Simulation summary

AuLaS₂ (space group Pnnm) was studied in HSE06, where its atomic volume equals 25.7 Å^3/atom.
Within r2SCAN+rVV10, Mn₂ZrO₆ (space group P-31m) (remark: not the ground state) is found to have an atomic volume of 10.3 Å^3/atom.
Within MS-PBEl, Zr2WN (space group P63/mmc) is found to have a formation energy per atom of -0.57 eV/atom.
Within PET-MAD-S 1.6 (machine-learned potential), W3Te4 (space group P63/m) is found to have an atomic volume of 24.5 Å^3/atom.
LaRu2Si2N (space group I4/mmm) was studied in optB88-vdW, where its formation energy per atom equals -0.91 eV/atom.
Within OFR2, ZnNiLa₂ (space group Amm2) is found to have an atomic volume of 24.6 Å^3/atom.
Within HSE06, Ca2Pd2Cu (space group Immm) (remark: doubtful: it includes the strain energy of another functional's geometry) is found to have a formation energy per atom of -0.65 eV/atom.
ScTi (space group P-3m1) (4 + 4 superlattice) was studied in PBEsol, where its formation energy per atom equals 0.07 eV/atom.
B₃P₂Sb (space group P3m1) was studied in LDA (remark: doubtful: it includes the strain energy of another functional's geometry), where its formation energy per atom equals -0.03 eV/atom.
Within PBEsol, CuPt (space group P4mm) is found to have an electronic density of states near the Fermi level (within about 0.2 eV) of 0.890 states/eV per atom, a direction-averaged Drude plasma frequency of 6.212 eV, a basal-plane Drude plasma energy ħω_p of 6.865 eV, an ωp ∥ c of 4.637 eV, a direction-averaged resistivity scaling figure of merit (ρ0λ) of 7.295 10⁻¹⁶ Ω m² and a basal-plane ρλ of 5.895 10⁻¹⁶ Ω m².
NbMoY₂Si₂ (space group P-4m2) was studied in r2SCAN+D3(BJ)-ATM (remark: doubtful: the cells may be in different spin or electronic states, so their differences needn't come from the stated change), where its electronic density of states near the Fermi level (within about 0.2 eV) equals 0.416 states/eV per atom.
Within HSE06, K₃H₂F (space group Immm) is found to have a calculated band gap of 4.86 eV.